Ca$_3$Ge$_2$P$_4$ (space group P2$_1$/c), p-type carriers by HSE06 + spin-orbit coupling → highest power factor normalised by the relaxation time at 300 K 3.3 ×10¹⁰ W/(m K² s), highest power factor normalised by the relaxation time at 600 K 8.5 ×10¹⁰ W/(m K² s), highest power factor normalised by the relaxation time at 900 K 14 ×10¹⁰ W/(m K² s)
Ca$_2$K$_3$O$_6$Ru (space group C2/m), temp. 300 K by r2SCAN → 50% quantile of the κ$_L$-weighted phonon frequency distribution 69 cm⁻¹, 90% quantile of the κ$_L$-weighted phonon frequency distribution 216 cm⁻¹
AsBa$_2$LaO$_6$ (space group Fm-3m) by r2SCAN → formation energy -2.76 eV/atom
copper indium telluride (CuInTe$_2$) (space group Pmn2$_1$), temp. 300 K by r2SCAN+rVV10 → cubic force at classical thermal amplitudes (% of harmonic) 23, 4ph percentage of the scattering rate of heat-carrying modes 16, percent of lattice heat conduction due to interband phonon tunneling 1